Task: estimate the RPBE//rev-vdW-DF2 result for the reaction SiClF3* → SiF3* + Cl* on Si-terminated C54-TiSi2(111) (remark: not checked against measurements).
Answer: reaction energy (each species adsorbed separately) -0.12 eV

Task: estimate the r²SCAN+rVV10 result for a freestanding (-101)-oriented monoclinic Hf0.5Zr0.5O2 (P21/c) thin film with a thickness of 8 cation layers (alternating Hf/Zr layers, 2 substitution(s) of 2 F for one O per 35 Å² cell on each side) (remark: not checked against measurements).
Answer: change from the bulk in the spacing between cation layers 1 and 2 (counted from the surface, mean of both faces) 0.3 %, change from the bulk in the spacing between cation layers 2 and 3 (counted from the surface, mean of both faces) 0.8 %, change from the bulk in the spacing between cation layers 3 and 4 (counted from the surface, mean of both faces) 0.1 % and change from the bulk in the spacing between cation layers 4 and 5 (counted from the surface, mean of both faces) 0.6 %

Q: What does HSE06 on r²SCAN geometries give for an In atom (with a share of the trapped electrons; neighbours O at 2.16, 2.16, 2.21 and 2.28 Å; nearest metal In at 3.07 Å; 2.03 Å from the defect) at an O vacancy (charge 0; the missing O was bonded to 3 In and 1 Ga; nearest metals In at 1.8 Å, In at 2.0 Å, In at 2.2 Å, Ga at 2.4 Å and Ga at 3.3 Å) in amorphous InGaZnO4 (remark: such values missed their lab check, which had only other elements; a learned potential made the glass; the sign means little, as η is near 1)?
A: The quadrupole coupling C_Q of ¹¹⁵In is 226 MHz and the field-gradient asymmetry η is 0.89.

Q: What does CCSD(T)//ωB97X-D3(BJ) give for GeHF⁻ formation by electron attachment to gas-phase GeH2F with loss of a neutral hydrogen atom (remark: not checked against measurements)?
A: The thermochemical threshold energy at 0 K is 0.93 eV.

Q: What does B2GP-PLYP-D3(BJ)//ωB97X-D3(BJ) give for the gas-phase dissociative electron attachment e⁻ + CF3CF=CH2 → CF3CCH2⁻ + F (parent molecule: 2,3,3,3-tetrafluoropropene) (remark: not checked against measurements)?
A: The thermochemical threshold energy at 0 K is 3.34 eV.

Task: estimate the transition-state theory on optB88-vdW//r²SCAN+rVV10 result for the reaction Hf(NMe2)4 → C8H23HfN4* + H* (by C-H scission; Hf(NMe2)4 = tetrakis(dimethylamido)hafnium) at a full inhibitor layer of pyridine (bound by pyridine → C5H4N* + ½ H2; 4.7 per nm²), less one molecule per cell, on pristine W(110) (supercell area 1.48 nm², p_gas = 10 Pa) (remark: not checked against measurements; the inhibitors move aside, over an unknown barrier; with estimated vibrations).
Answer: Arrhenius activation energy of the reaction from the adsorbed state (250 °C) 1.44 eV, log10 of the rate constant of the reaction from the adsorbed state in s⁻¹ (250 °C) -5.3, log10 of the reverse rate constant in s⁻¹ (250 °C) 9.7 and log10 of the reaction probability per collision (250 °C) -15.6

Task: estimate the GGA-PBEsol result for anatase TiO2 with 2 Ba for Ti and 2 O vacancies in 8 formula units (lowest arrangement found, stress-free, space group P-1, the ideal anatase cell's axes a ≤ b, single domain at 0 K and fixed strain) (remark: the same calculation in r2SCAN+rVV10 missed its lab check; the anatase cell is probably only metastable).
Answer: mean static permittivity 16.6, static permittivity along a 18.7, static permittivity along b 13.3 and static permittivity along c 17.6

Task: estimate the HSE result for O_i defect in amorphous In-Ga-Zn oxide, cation ratio In:Ga:Zn = 3:1:1 (electron chemical potential at the CBM, ½O2 as the reservoir) (remark: a learned potential made the glass; not checked against measurements, and a related check on crystals missed).
Answer: standard deviation over sites of the formation energy (charge 0) 0.21 eV and standard deviation over sites of the formation energy (charge -2) 0.41 eV